Computed values

[r2SCAN with spin-orbit coupling in second variation] OsFeBiKO6 in R3, no. 146: orbital moment of the most magnetic atom in r2SCAN = 0.046 μB
[r²SCAN] NiFeTi2Sb2 in P-4m2, no. 115: density = 7.41 g/cm³, cohesive energy = 4.54 eV/atom
[r²SCAN] Li2MgBi in F-43m: density = 4.62 g/cm³, energy above competing phases = 213 meV/atom, states at Fermi level = 0.27 per eV per atom
[GGA-PBE] dolomite-type SrSnB2O6: calculated least direct gap = 4.11 eV
[r²SCAN] Tl4SiO4 in P-3, no. 147: energy of formation = -1.47 eV/atom
[r2SCAN+U] V4LiO8 in Pm, no. 6: density = 4.17 g/cm³, energy above competing phases = 48 meV/atom
[r²SCAN] Ca3Zn4Si2 in C2, no spin: energy of formation = -0.40 eV/atom
[r²SCAN] LaGaSb2 in C2221: net moment = 0.00 μB/atom
[r²SCAN] LiMgGaH6 in P-1: energy of formation = -0.16 eV/atom
[r2SCAN+rVV10] Rb4RaAs2 in Pnma: calculated band gap = 0.48 eV
[r²SCAN] Sn4SrCs2 in Cmcm, no. 63: density = 3.99 g/cm³, cohesive energy = 2.69 eV/atom
[PBE0] Na2C3O6 in P-1, no. 2: volume = 12.8 Å³/atom